Computed values

formula; symmetry; functional; remark; result
AlI2Pd5; I4/mmm; r²SCAN+rVV10; metallic, and in good metals electrons carry most of the heat; "κe at 300 K (Wiedemann–Franz, PBEsol) 13 W m⁻¹ K⁻¹; K/G 1.53; vl 3.01 km s⁻¹; speed of sound (transverse waves) 1.78 km s⁻¹; mean sound velocity vm 1.97 km s⁻¹; Debye characteristic temperature 215 K; minimum lattice thermal conductivity κ_min 0.49 W m⁻¹ K⁻¹"
BiIn2GaS6; P21/m; r²SCAN shifted to the HSE06 gap + SOC; -; "589 nm refractive index for polarization 4° off the c-axis 2.97; refractive index at 589 nm nearly normal to the bc plane 3.02; nb(589 nm) 3.12"
La4O12Zr3; P1; r2SCAN; -; "number of electrons in occupied 5d states per La atom 1.1; occupied La 5d band center relative to the valence band maximum -2.15 eV; number of electrons in occupied 4f states per La atom 0.2; occupied La 4f band center relative to the valence band maximum -1.12 eV; number of electrons in occupied 4d states per Zr atom 1.7; occupied Zr 4d band center relative to the valence band maximum -2.56 eV"
SrPt2Zn2; I4/mmm; r2SCAN; -; "interband imaginary permittivity ε″ at 3 eV 12; interband imaginary permittivity ε″ at 5 eV 4.9"
HfZrBiP; P-6m2; r2SCAN; -; "ratio of absorption cross-section to particle volume for a small sphere suspended in water at wavelengths of 400 to 700 nm 12 μm²/μm³; ratio of absorption cross-section to particle volume for a small sphere suspended in water at wavelengths of 700 to 1350 nm 5.6 μm²/μm³"
YNi4As2; R-3m; r2SCAN; -; "L* 74; a* value 4; colour coordinate b* 10; CIELAB chroma C* 11"
K3O6OsRb2; C2/m; r2SCAN; -; mean atomic volume 17.8 Å³/atom
BaLaN3Zr; P2_1/m; r2SCAN; -; single-crystal elastic constant C46 16.1 GPa
C6H10Br2HgN2S4; P-1; r²SCAN+rVV10; -; "mean N Bader volume 13.1 Å³; mean H Bader volume 5.7 Å³; mean Hg Bader volume 23.9 Å³; mean C Bader volume 8.7 Å³; mean S Bader volume 26.8 Å³; mean Br Bader volume 38.0 Å³"
NaTaVO5; C2/c; r²SCAN+U; -; E_f -2.74 eV atom⁻¹
CaIn4; Imma; r2SCAN; -; "unscreened Drude ħω_p 5.91 eV; lowest of the three principal unscreened plasma energies 5.55 eV; lowest plasmon energy ħω_pl 11.30 eV; −ε1/ε2 at 633 nm 1.6; solar-weighted absorptance of an optically thick sample 18 %; daylight transmission at 10 nm thickness 20 %"
Mg3Pd4Si; I4/mmm; r2SCAN; -; "average Mg Bader charge 1.59 e; average Pd Bader charge -1.26 e; average Si Bader charge 0.28 e"
MgGa5; P-62m; r2SCAN; -; "spectral width of the indefinite-permittivity range 0.00 eV; average interband dielectric loss factor ε″ over the 800–2500 nm band 97"
CdFO4Re; C2/m; r2SCAN; -; mean atomic volume 16.7 Å³/atom
Na2CdUBr8; P2/m; r²SCAN+U; -; "VB effective density of states at 300 K 4.2e+20 cm^-3; ΔE to next VB (same spin) 0.00 eV; magnitude of the VBM offset between spin channels 0.38 eV"
YMgRh2Si2; P-3m1; r2SCAN; -; "position of the reflectivity dip 630 nm; reflectance R(λ_dip) 43 %"